At the ωB97M-V/C-PCM//B3LYP-D4 level, the aqueous cleavage of the In-P bond of In(OH)2(H2O)-PH2 (a cluster model of InP) by acid hydrolysis with H3O⁺ (no further explicit waters, etchant at 1 mol/L, hydrolysis) (remark: this method missed its lab check; includes the metal's uptake of water; the metal may hold too few waters; with so few waters the separated reactants lie too high, so the etchant seems too reactive) shows a relative Gibbs energy of the pre-reactive complex (25 °C, separated reactants as zero) of -117.7 kJ mol⁻¹, a ΔG‡(TS1) vs. separated reactants, 2 H transfers, 25 °C of 3.5 kJ mol⁻¹, a ΔG(separated reactants → intermediate) at 25 °C (bond intact, no new groups on the metal other than aqua ligands) of -74.2 kJ mol⁻¹ and a Gibbs free energy change from the separated reactants to the product complex at 25 °C of -30.9 kJ mol⁻¹.

At the ωB97M-V/SMD//B3LYP-D4 level, the aqueous oxidation of the Si-H bond of Si-H at a corner of a ten-atom cage cut from silicon and capped with H, as on a (111) face (a cluster model of silicon) by H2O2 with F⁻ (stepwise oxidation by 1 molar preassociated etchant with 3 added explicit waters) (remark: this method missed its lab check) shows a relative Gibbs energy of the pre-reactive complex (25 °C, separated reactants as zero) of 23.1 kJ mol⁻¹, a ΔG‡(TS1) relative to separated reactants (Si–O formation + 2 H transfers, 25 °C) of 84.6 kJ mol⁻¹, a ΔG of the adduct intermediate with respect to the separate reactants at 25 °C of 71.0 kJ mol⁻¹, a ΔG‡ of TS2 for H transfer with O–H formation, Si–H cleavage and O–O cleavage at 25 °C, measured from the separated reactants of 132.1 kJ mol⁻¹ and a Gibbs free energy change from the separated reactants to the product complex at 25 °C of -386.1 kJ mol⁻¹.